Simulation summary

crystal & space group & case & functional & remark & result & experiment \\
\hline
CdHg$_4$SeTe$_4$ & Imm2, No. 44 & - & Stillinger-Weber (force field) & - & bulk modulus 44 GPa & - \\
D03 Fe$_3$Al & - & - & revTPSS & - & density of states within about 0.4 eV of the Fermi level 0.930 states/eV per atom; spin polarisation near the Fermi level -37.10 %; largest spin moment on one atom 2.340 μB & ordered moment 2.14 μB (for Fe, Fe I site) \\
NiCu$_5$Al$_4$ & P3m1, No. 156 & tin incorporated on the aluminum sublattice (site 1 of 4), x_Sn = 25% & r²SCAN & doubtful: the cells may be in different spin or electronic states, so their differences needn't come from the stated change & density of states within about 0.4 eV of the Fermi level 0.448 states/eV per atom & - \\
rock-salt YN & Fm-3m & Ru substituting for Y, 6.25% Ru & BEEF-vdW & - & calculated widest gap near the Fermi level 0.701 eV; calculated gap between filled and empty levels 0.000 eV & undoped YN (Fm-3m): band gap 1.5 eV \\